{"formula": "BaAu3Si", "sg": "I4mm", "xc": "DFT-r2SCAN", "mean atomic volume [Å³ per atom]": 23}
{"formula": "MnYC2", "sg": "P63/mmc", "case": "Cl on the C site (Cl_C), 1 in 16", "xc": "PBEsol+DMFT", "maximum long-time d-shell magnetic moment in the paramagnetic phase [μB]": 2.517, "max. d-shell μ_inst [μB]": 2.951}
{"formula": "weberite strontium pyroantimonate", "case": "neutral vacancy on the Sb sublattice (V_Sb) (site 1 of 2), 44-atom cell, from the pure elements", "xc": "MACE-MPA-0 (machine-learned potential)", "energy of formation [eV]": 13.2}
{"formula": "Ni2CoRu", "sg": "P-6m2", "case": "Cu on the Ru site (Cu_Ru), 25% Cu", "xc": "v2-sregTM", "DOS near E_F (about ±0.4 eV) [states/eV per atom]": 1.198, "spin polarization near the Fermi level [%]": -41.83, "total magnetic moment per cell [μB]": 13.16, "largest local magnetic moment (spin contribution) [μB]": 1.852}